rhombohedral AlLaO3; HSE; net spin moment: 0.00 μ_B/atom